## Lu-doped wurtzite GaN with Lu on 16.7% of cation sites, (0001) film at -2% biaxial strain, one quasi-random Ga40Lu8N48 cell, single domain
PBEsol results
remark: the same calculation in r2SCAN+rVV10 missed its lab check
piezoelectric constant d33,f of a clamped film (along its normal): 2.35 pm/V

## gas-phase dissociation (CH2SiCl2)2 → C2H4Cl3Si2 (SMILES Cl[Si]1C[Si](Cl)(Cl)C1) + Cl, parent molecule: 1,1,3,3-tetrachloro-1,3-disilacyclobutane
CCSD(T)//ωB97X-D3(BJ) results
remark: not checked against measurements
bond dissociation energy at 0 K: 4.73 eV

## TiO2:Al,Ta (rutile, 1 Al_Ti + 1 Ta_Ti in 8 f.u.), lowest arrangement found, (110) film clamped to the lattice of MoO2, space group Cm, the ideal rutile cell's axes a ≤ b
PBEsol on r2SCAN+rVV10 geometries results
remark: not checked against measurements; for one orientation of the dopants
mean Born effective charge of Ta along a: 6.37 e
mean Born effective charge of Ta along b: 6.37 e
mean Born effective charge of Ta along c: 8.42 e
mean Born effective charge of O along a: -2.64 e
mean Born effective charge of O along b: -2.64 e
mean Born effective charge of O along c: -3.35 e

## isolated system of one neutral technetium atom and one neutral bismuth atom, lowest electronic state found, relative to the separate atoms
scalar-relativistic ωB97M-V results
remark: not checked against measurements; lacks spin-orbit coupling, which matters here
interaction energy (1.2 Å apart): 133.8 eV
interaction energy (1.3 Å apart): 89.24 eV
interaction energy (1.4 Å apart): 59.47 eV
interaction energy (1.5 Å apart): 39.57 eV
interaction energy (1.6 Å apart): 25.80 eV
interaction energy (1.8 Å apart): 9.772 eV

## amorphous In-Ga-Zn oxide (In:Ga:Zn = 1:3:6), In atom (with a share of the trapped electrons; neighbours O at 2.18, 2.25, 2.32 and 2.45 Å; nearest metal Zn at 2.91 Å; 2.85 Å from the defect) at an O vacancy holding one H (charge -1; as H on metal; the missing O was bonded to 1 In, 1 Ga and 2 Zn; nearest metals Ga at 1.9 Å, Zn at 2.0 Å, Zn at 2.3 Å, In at 2.9 Å and Zn at 3.5 Å)
r2SCAN results
remark: not checked against measurements; a learned potential made the glass; it may ionize in a larger cell; metals trap two of the electrons, and in HSE06 such forms are almost never as stable as charge +1; without the cell's charged background, about 0.2 eV higher per unit of positive charge; with the core hole its sign may differ
initial-state In 1s binding-energy shift (relative to its element's mean in the defect-free film): 0.04 eV
initial-state In 1s binding-energy shift (relative to the same atom without the defect): -0.24 eV

## reaction [Ni(H2O)6]²⁺ + H2P2O7²⁻ ⇌ [Ni(H2P2O7)(H2O)5] + H2O in aqueous solution, ligand, in any protonation state: pyrophosphate
LC-ωPBE-D3(BJ)/SMD//B3LYP-D4 with no outer waters results
remark: the same calculation in ωB97M-V/SMD missed its lab check; the method's mean absolute error on like measurements is 8.8 log units
log10 of the binding constant at 25 °C: 11.9

## amorphous form of InGaZnO4, O atom (bonded to 1 In, 1 Ga and 2 Zn; 3.52 Å from the defect) at interstitial H (charge -1; as a hydroxyl; nearest metals Ga at 2.4 Å, In at 2.6 Å, Ga at 2.7 Å, Zn at 2.8 Å and In at 3.3 Å)
LAK on r2SCAN geometries results
remark: such values missed their lab check; a learned potential made the glass; it may ionize in a larger cell; metals trap two of the electrons, and in HSE06 such forms are almost never as stable as charge +1
quadrupole coupling C_Q of ¹⁷O: -1.97 MHz

## bilayer of GaSe-type Ga2SSe (Se-Ga-Ga-S from the bottom) on H-MoTe2 sliding from AbA BaaB to AbA CbbC stacking, sites lettered from the bottom, anions in capitals, strained to a common lattice
optB86b-vdW results
remark: not checked against measurements
lattice constant: 3.596 Å
change in the electrostatic potential step (vacuum above minus below): 13.0 mV
switchable 2D polarization (half the magnitude of the change in the vertical dipole per area): 0.058 pC/m

## one Cs atom on substrate-free graphene with a hexagonal six-atom vacancy whose 6 undercoordinated edge atoms are exchanged for N, where it lands, in a periodic sheet of 66 atoms
r2SCAN+rVV10 results
work function (on the atom's side): 3.55 eV

## isolated system of one neutral ruthenium atom and one neutral gold atom, lowest electronic state found, spin-unrestricted
scalar-relativistic r2SCAN results
net number of unpaired spins (1.6 Å apart): 3
net number of unpaired spins (1.8 Å apart): 3
net number of unpaired spins (2 Å apart): 3
net number of unpaired spins (2.2 Å apart): 3
net number of unpaired spins (2.4 Å apart): 3

## amorphous SiO2 with 4.1 OH per nm², reaction SiMe2(nBu)(NMe2) → SiC8H21N(H)* (in which the surface's O-H bond parts, with what it took from the surface in brackets; SiMe2(nBu)(NMe2) = butyl(dimethylamino)dimethylsilane), 1.45 nm² cell, gas at 10 Pa
transition-state theory on HSE06-D3(BJ)//r2SCAN+rVV10 results
remark: r2SCAN+rVV10 missed its lab check on sticking probabilities; one patch of a glass that a learned potential made; the saddle may be that of another motion; the slab has a lower form
log10 of the rate constant of the reaction from the adsorbed state in s⁻¹ (250 °C): 9.4

## 4H-silicon carbide, Hf-on-C substitution, 4H polytype, hexagonal (h) C site, neutral, Hf relaxed off the site, like an interstitial beside a vacancy, 1e20 defects/cm³, averaged over directions
PBEsol (partly with r2SCAN force constants) + T-matrix and Boltzmann transport results
remark: the same calculation in r2SCAN missed its lab check; from a small supercell, whose images affect the defect strongly; rough, as it relaxed to another structure than r2SCAN's; that move may be an artifact of one k-point; rough, as its distortion may be an artifact of one k-point
lattice thermal conductivity at 200 K: 99.0 W/(m K)
lattice thermal conductivity at 400 K: 65.5 W/(m K)
lattice thermal conductivity at 600 K: 52.0 W/(m K)

## monoclinic HfO2(-111) hydroxylated to 2.3 bridged and 2.3 terminal OH groups/nm², surface Hf atom (bonded to 6 O and H, and to C of the adsorbate; 1.8 Å below the adsorbate-free surface's top heavy atom) beside intact adsorbed AlMe2(OiPr), coverage 0.76 per nm²
r2SCAN ΔSCF on r2SCAN+rVV10 geometries results
remark: its lab check passed, but had no case like this; less sure for a transition metal in a compound
core-level Hf 4f7/2 binding-energy shift (relative to the substrate's own line): 0.09 eV
initial-state part of the Hf 4f7/2 shift (relative to the substrate's own line): 0.07 eV
final-state (screening) part of the Hf 4f7/2 shift (relative to the substrate's own line): 0.02 eV

## decomposition of chemisorbed or physisorbed SiHF2 to surface-bound SiF2 and H on Ni/Si-terminated NiSi(111)
RPBE//rev-vdW-DF2 results
activation barrier from the adsorbed reactant: 0.45 eV

## splitting of surface-bound SiO into adsorbed oxygen and silicon atoms on Mo(111)
RPBE//rev-vdW-DF2 results
remark: not checked against measurements
reaction energy (each species adsorbed separately): -0.20 eV

## bare bixbyite In2O3(111), etch step CH3F(g) → CH3 (on 1 O) + F (on 2 In) (CH3F breaking its C-F bond), 1.78 nm² cell
transition-state theory on r2SCAN+rVV10 results
remark: not checked against measurements
log10 of the rate of crossing the barrier in s⁻¹ (from the gas at 1 Torr, per free site, 250 °C): -6.4
log10 of the rate of crossing the barrier in s⁻¹ (from the gas at 1 Torr, per free site, 600 °C): -2.3
log10 of the rate constant of crossing the barrier in s⁻¹ (from the adsorbed state, 25 °C): -14.5
log10 of the rate constant of crossing the barrier in s⁻¹ (from the adsorbed state, 250 °C): -2.8
log10 of the rate constant of crossing the barrier in s⁻¹ (from the adsorbed state, 600 °C): 3.5

## borophosphosilicate glass (BPSG) with 3 B and 2 P atoms per 14 Si atoms (Si28B6P4O75 cell), reaction P=O + NH3 → P(NH2)-OH of one molecule with one P=O bond, lowest found in a search over such bonds
r2SCAN+rVV10 results
remark: this method missed its lab check on reaction energies; the glass is a bond-switching model
reaction energy (from the free gas and the empty glass, negative if favourable): -0.26 eV

## otherwise H-terminated Si(110), band of the Ge-H stretch of GeH bonded to two Ge (one mode per cell) at the reacting site after the step GeH3* → GeH* + H2(g) (at two bonded surface atoms (Ge-GeH3 and Ge-H)), 1.3 nm² cell
rev-vdW-DF2 results
remark: the product may have lower forms
harmonic wavenumber: 1826 cm-1

## gaseous trimethylindium (InMe3), C atom (bonded to 3 H and In; one of 3 alike), isolated molecule
PBEsol ΔSCF on r2SCAN+rVV10 geometries results
remark: its lab check passed, but lacked some of these elements
core-level C 1s binding energy (from the vacuum level, calibrated to one measured line): 289.47 eV
core-level C 1s binding-energy shift (relative to C bonded to 4 H in gaseous CH4): -1.37 eV

## splitting of the SiHF-Si bond by HF2⁻ at a (100)-type edge atom of a water-solvated ten-atom silicon cage with dangling bonds saturated by hydrogen, 3 further explicit waters, etchant at 1 mol/L, associative path
r2SCAN-D4/SMD//B3LYP-D4 results
remark: this method missed its lab check; no saddle was found, so a constrained structure stands in for it
Gibbs energy of the first transition state relative to the separated reactants (Si-F forms, 25 °C): 36.9 kJ/mol

## Si2N2O (disilicon dinitride oxide) (Cmc2_1, no. 36), P-on-Si substitution, charge 0, spin 1/2, about C1 symmetry, nucleus: Si with 1 O at 1.65 Å and 3 N at 1.72 to 1.73 Å, 3.02 Å from the atom with the most spin
r2SCAN on HSE06 geometries results
remark: this charge is never the stable one; the isotropic part lacks core polarization
isotropic ²⁹Si hyperfine coupling a: 5.73 MHz
axial ²⁹Si hyperfine coupling b (A∥ = a + 2b): -0.98 MHz

## B2 TiOs (Pm-3m, no. 221), r2SCAN structure
LAK + Boltzmann transport with a constant mean free path results
remark: not checked against measurements
transverse orbital magnetoresistance Δρ/ρ (averaged over three axes, with field times mean free path at 100 T nm): 0.90 %
transverse orbital magnetoresistance Δρ/ρ (averaged over three axes, with field times mean free path at 1000 T nm): 51 %
longitudinal orbital magnetoresistance Δρ/ρ (averaged over three axes, with field times mean free path at 100 T nm): 0.10 %
longitudinal orbital magnetoresistance Δρ/ρ (averaged over three axes, with field times mean free path at 1000 T nm): 1.4 %

## W-for-Ir substitution in amorphous Ir45Ta55, mean over sites
PBEsol on r2SCAN geometries results
remark: not checked against measurements; a learned potential made the glass; only 2 sites gave a value
substitution energy (against bulk W and bulk Ir): 1.25 eV

## pseudomorphic Cu overlayer on Pt(111)
RPBE results
remark: the same calculation in r2SCAN+rVV10 missed its lab check on wetting
energy per atom to add monolayer 1 from the unstrained bulk metal (negative if it wets): -0.11 eV
energy per atom to add monolayer 2 from the unstrained bulk metal: 0.01 eV
energy per atom to add monolayer 3 from the unstrained bulk metal: 0.09 eV
change in surface energy from the first monolayer, against the bulk metal: -0.26 J/m²
binding energy per atom of the first monolayer against free atoms (positive if bound): 3.15 eV
energy per atom to bury the first monolayer under the substrate's top layer: -0.35 eV

## loss of one H atom from adsorbed CH2NH to the Co(0001) surface, leaving CH2N* and H*
harmonic transition-state theory on RPBE//rev-vdW-DF2 results
log10 of the forward rate constant in s⁻¹ (200 °C): 6.2
log10 of the forward rate constant in s⁻¹ (300 °C): 7.4
log10 of the forward rate constant in s⁻¹ (400 °C): 8.3
log10 of the backward rate constant in s⁻¹ (300 °C, per site at unit coverages): 2.8
log10 of the reaction probability per collision from the gas (300 °C): -5.5

## NH3 + F → NH2 + HF reaction with all species adsorbed on W(110)
harmonic transition-state theory on RPBE//rev-vdW-DF2 results
remark: a lower minimum lies just before the saddle
log10 of the forward rate constant in s⁻¹ (200 °C, per site at unit coverages): 1.0
log10 of the forward rate constant in s⁻¹ (300 °C, per site at unit coverages): 2.9
log10 of the forward rate constant in s⁻¹ (400 °C, per site at unit coverages): 4.2

## decomposition of chemisorbed or physisorbed Hf(NH)Cl3 to surface-bound HfNCl3 and H on Hf/N-terminated HfN(100)
harmonic transition-state theory on optB88-vdW//rev-vdW-DF2 results
remark: the same calculation in rev-vdW-DF2 missed its lab check on barriers; the program warned about an electronic state
log10 of the forward rate constant in s⁻¹ (200 °C): -4.9
log10 of the forward rate constant in s⁻¹ (300 °C): -1.9
log10 of the forward rate constant in s⁻¹ (400 °C): 0.3
log10 of the backward rate constant in s⁻¹ (300 °C, per site at unit coverages): -0.6

## amorphous In-Ga-Zn oxide (In:Ga:Zn = 4:2:3), O atom (bonded to 2 In, 1 Ga and 1 Zn; 2.67 Å from the defect) at interstitial H (charge -1; as H on metal; nearest metals In at 1.8 Å, In at 2.2 Å, Zn at 2.4 Å, In at 2.5 Å and In at 3.1 Å)
LAK on r2SCAN geometries results
remark: such values missed their lab check; a learned potential made the glass; usually not the lowest form at this charge
quadrupole coupling C_Q of ¹⁷O: -2.58 MHz

## free-standing (111) slab of polar orthorhombic (Pca21) ZrO2 with 5 cation layers, polar axis c, at +1.5% biaxial strain, bare
one-shot HSE06 on r2SCAN+rVV10 orbitals and geometries results
remark: not checked against measurements
energy of the equally strained crystal that it was cut from relative to the bulk monoclinic (P21/c) phase without strain: 80.0 meV per cation

## gas-phase reaction CH3CH(CH3)NCHCHNC(CH2)CH3 → CH3C(CH2)NCHCHNH + CH3CHCH2
ωB97M(2)//PBE0-D3(BJ) results
remark: not checked against measurements
reaction enthalpy at 298 K: 97.7 kJ/mol

## diamond-cubic germanium, W interstitial
DD-RSH-CAM results
remark: a lower state may be missing; a charge may not be stable; a further charge may be stable; this method missed its lab check
highest stable charge: 1 e

## the gas-phase dissociation MoCl3(NEt2) → MoCl3 + NEt2
PBE0-D3(BJ)//ωB97X-D3(BJ) results
remark: not checked against measurements
bond dissociation energy at 0 K: 2.85 eV